First-principles data

PBE+D3(BJ) gives a sheet of monoclinic Bi3SbTe6 (Cm, monoclinic) (thickness of 2 layers) (remark: doubtful) an electron affinity of 4.37 eV.
HSE06@PBE gives monoclinic Ge4Si(100) (C2/m, monoclinic) (film thickness: 17.1 Å, termination: H) an electron affinity of 3.40 eV.
DFT-PBEsol gives the (110) surface of thortveitite-type In2Ge2O7 (C2/m) (10.5 Å film) an electron affinity of 5.81 eV.
DFT-PBE predicts that the (100) surface of HfTiO4 (P-421m) (7.1 Å film) has an electron affinity of 5.02 eV.
PBE+D3 gives a sheet of rhombohedral Sb2Te3 (R-3m, rhombohedral) (thickness of 2 layers) an electron affinity of 3.45 eV.
DFT (LDA) gives tetragonal ThSiO4(100) (I4_1/amd, tetragonal) (10.7-Å-thick slab) an electron affinity of 2.90 eV.
rev-vdW-DF2 gives a sheet of monoclinic HfZrSe4 (C2/m, monoclinic) (1-layer) an electron affinity of 5.31 eV.
r2SCAN+D3(BJ) predicts that orthorhombic Cd3SeS2(100) (Imm2, orthorhombic) (8.4-Å-thick slab) has an electron affinity of 4.18 eV.
HSE06@PBE gives the (100) surface of HfO2 (Pca21) (7.8 Å film) an electron affinity of 2.50 eV. In experiments on HfO2 (phase not stated), the electron affinity is 2.7 eV.
RPBE gives orthorhombic In2GaAsSb2(010) (Imm2, orthorhombic) (6.7-Å-thick slab) an electron affinity of 4.21 eV.
DFT-r2SCAN predicts that rhombohedral In2GaAl2As5(11-20) (R3m, rhombohedral) (6.2-Å-thick slab) has an electron affinity of 4.67 eV.
HSE06@PBE predicts that rhombohedral MgZnSe2(11-20) (R3m, rhombohedral) (4.1-Å-thick slab) has an electron affinity of 3.09 eV.
PW91 gives a (110) film of Cs2PtBr6 (≈8-Å-thick layer, indices in the ordered crystal's lattice basis) an electron affinity of 4.75 eV.
DFT-PBEsol gives ilmenite LiNbO3(0001) (9.4-Å-thick slab) an electron affinity of 2.73 eV. When LiNbO3 (R3c) is measured, the electron affinity is 1.5 eV.
DFT-PBEsol predicts that monoclinic NaN3(100) (C2/m, monoclinic) (8.9-Å-thick slab) has an electron affinity of 1.49 eV.
DFT-PBEsol predicts that the (100) surface of alpha-PbO2 (Pbcn) (5.1 Å film) has an electron affinity of 6.91 eV.
DFT-PBEsol predicts that the (11-20) surface of Pb2STe (R-3m) (8.9 Å film) has an electron affinity of 3.59 eV.
DFT-PBE predicts that the (110) surface of Li3Sb (Fm-3m) (13.9 Å film) has an electron affinity of 2.82 eV. In experiments on Li3Sb (hexagonal, P63/mmc), the electron affinity is 2.9 eV (n-type photocathode).
DFT (LDA) gives a sheet of InGa5Te6 (Cm) (1 layer) an electron affinity of 3.61 eV.
PBE+rVV10L predicts that a sheet of brucite MgH2O2 (P-3m1) (5 layers) has an electron affinity of 1.12 eV.
SCAN predicts that the (100) facet of TiO2(B) (C2/m, monoclinic) (17.5-Å-thick slab) has an electron affinity of 4.69 eV. Experimentally, TiO2 (phase not stated) has an electron affinity of 4.1 eV.
DFT-r2SCAN gives orthorhombic Pb2SSe(100) (Pmn2_1, orthorhombic) (8.6-Å-thick slab) an electron affinity of 3.40 eV.
PBE+D4 predicts that a (110) film of InP (t ≈ 10 Å, outermost P atoms replaced with As) has an electron affinity of 3.82 eV.
DFT-PBEsol predicts that tetragonal Al5P2As3(100) (I-4m2, tetragonal) (7.9-Å-thick slab) has an electron affinity of 4.40 eV.
DFT-PBEsol gives 2H-GaP(10-10) (10.0-Å-thick slab) an electron affinity of 3.92 eV. In experiments on GaP (F-43m), the electron affinity is 3.75 eV.
WC predicts that the (110) surface of zinc-blende GaAs (F-43m) (4.0 Å film) has an electron affinity of 3.54 eV. When it is measured, the electron affinity is 4.07 eV (single crystal, (110) face, photoelectric threshold minus gap).
DFT-r2SCAN predicts that tetragonal AlGaN2(100) (P-4m2, tetragonal) (11.0-Å-thick slab) has an electron affinity of 3.33 eV.
SCAN gives a sheet of 2H-WTe2 (1-layer) an electron affinity of 3.59 eV.
rev-vdW-DF2 predicts that GeS2-II(110) (7.9-Å-thick slab) has an electron affinity of 4.45 eV.
DFT-PBE predicts that the (11-20) surface of In2GaPAs2 (P3m1) (4.2 Å film) has an electron affinity of 3.65 eV.
DFT-PBEsol predicts that tetragonal GeSc2S4(100) (I-4m2, tetragonal) (5.2-Å-thick slab) has an electron affinity of 4.07 eV.
DFT-PBE gives rhombohedral Al4C3(10-11) (8.7-Å-thick slab) an electron affinity of 2.83 eV.